First-principles data

compound & space group & system & method & remark & result \\
\hline
amorphous In-Ga-Zn-O (In:Ga:Zn = 1:3:6) & - & In atom (bonded to 5 O; to 6 O without the defect; 3.73 Å from the defect) at an O vacancy (charge 0; the missing O was bonded to 1 Ga and 3 Zn; nearest metals Zn at 1.4 Å, Ga at 1.6 Å, Zn at 2.4 Å, Zn at 2.6 Å and Zn at 3.3 Å) & r²SCAN & not checked against measurements; a learned potential made the glass; includes a lasting rearrangement of the glass; with the core hole its sign may differ & In 1s BE shift (initial state only) vs. mean In BE of the defect-free film 0.15 eV; initial-state contribution to the In 1s binding energy shift, referenced to the same atom with no defect present 0.58 eV \\
an extra Be atom in porous organosilicate glass (SiCOH) with two methyl groups to three Si & - & charge +2, Fermi level at mid-gap, mean over cells' lowest sites & HSE06 on r²SCAN geometries & not checked against measurements; the glass is a bond-switching model & incorporation energy relative to an isolated Be atom -2.35 eV \\
monoclinic HfO2 & P21/c & (H_i–Nb_Hf) defect complex, μ_tot(q = +2) = 0 μB, μ_tot(q = +1) = 1 μB, q = +1 in a metastable atomic configuration & r²SCAN & the pair isn't bound at some charges; the host also self-traps holes; such values missed their lab check & emission linewidth at 0 K for hole capture by the +1 charge state 0.54 eV \\
4H-SiC & P63mc & Cl_C, 4H polytype, charge +3, C3v symmetry, atom: the defect's Cl, with 4 Si as neighbours & RPBE at r²SCAN's lattice & - & largest wavenumber from the one-atom partial Hessian (rest of the lattice frozen) 293 cm^-1 \\
clean 2×1-reconstructed Si(001) surface containing rebonded SB steps & - & reaction C2H2(g) → C2H2* (addition to dangling bonds; one C atom bonds to each site) at two neighbouring rebonded atoms at a step's foot (bare Si and bare Si), 4.73 nm² supercell & r²SCAN+rVV10 & not checked against measurements; a structure isn't fully relaxed; the steps were kept buckled, though a level form with spins is lower in some methods; the surface has already gained unpaired spins & reactant adsorption energy (negative if bound) -3.11 eV \\
amorphous In-Ga-Zn oxide (In:Ga:Zn = 10:1:1) & - & In atom (bonded to 5 O at 2.03 to 2.22 Å), defect-free, quenched sample 6 & r²SCAN with semicore states & such values missed their lab check, which had only other elements; a learned potential made the glass & C_Q(¹¹⁵In) 211 MHz \\
a-SiO_x with x = 1.75 (simulation cell: Si40O70) & - & reaction Si-Si + HCl → Si-Cl + H-Si of one molecule with one Si-Si bond, local geometry of one site picked for a low-lying saddle point: 2.35 Å bond from the attacked Si (bound to 3 O, 1 Si) to the leaving Si (bound to 3 O, 1 Si, angles to the bond 102°, 103° and 132°) & r²SCAN+rVV10 & the glass is a bond-switching model; the highest of 2 saddles & ΔE_ZPE at the TS (vs. free gas + empty glass) 0.02 eV \\
adsorbate-free Cu (111) facet & - & C atom (bonded to 2 H, N and C; one of 4 alike) of intact adsorbed SiH2(NEt2)2, adsorbed at a surface density of 0.67 × 10¹⁴ per cm² & r²SCAN+rVV10 & - & shortest C–H bond 1.09 Å; longest C-H bond distance 1.10 Å; bond length d(C-N) 1.46 Å; C–C bond length 1.52 Å; vertical distance above the highest heavy atom of the adsorbate-free surface 3.9 Å \\
interstitial molecular N2 in amorphous In-Ga-Zn-O with In:Ga:Zn of 2:2:1 & - & averaged over sites lining the voids & DD-PBE0 & a learned potential made the glass; not checked against measurements; a lower hop is often missed; one hop doesn't show how mobile it is; the sites that gave a value needn't be typical & lowest single-jump migration energy Em of N2 (charge 0) 1.25 eV \\
GaAs & F-43m & ordered substitutional alloy with Bi occupying 1/8 of the As sites, cell formula Ga8As7Bi, SG F-43m, charge 0, tensile axis [111], other σij = 0 & r²SCAN & - & transverse strain along [1-10] at 15% tensile strain -1.4 %; transverse strain along [1-10] at 16.2% tensile strain -1.4 %; transverse strain along [1-10] at 17.5% tensile strain -1.4 % \\
F in place of N at the 180° domain wall on (21-30) in wurtzite GaN & - & an IDB* with a kink every 2½ cells, whose step moves those kinks, charge +2, one defect per 87 Å² of wall & LDA on r²SCAN+rVV10 geometries & not checked against measurements; uncorrected for its images' field, which can attract the wall & domain-wall binding energy of the defect (positive = bound) 0.357 eV; absolute energy difference between the two domains 0.000 eV \\
CH3CH2OH adsorbed on Mo(110) precovered with 1.1 PhMe per nm² & - & supercell area of 1.75 nm² & rev-vdW-DF2 & - & shortest interfacial O–Mo bond, adsorbate O to surface Mo 2.31 Å; longest C-H bond length in the adsorbate 1.11 Å; C–C bond length in the adsorbate 1.51 Å; carbon–oxygen bond length in the adsorbate 1.46 Å; oxygen–hydrogen bond length in the adsorbate 0.99 Å \\